According to r²SCAN, orthorhombic MoCoGe in Pnma (pressure: 4 GPa) has a longest distance from Mo to its first shell of neighbours of 2.846 Å and a change in volume of -1.653 %. According to r²SCAN, orthorhombic TiMo₇ in Cmmm (-1% biaxial strain parallel to (100)) has a longest distance from Mo to its first shell of neighbours of 2.735 Å and a strain normal to the (100) plane of 0.720 %.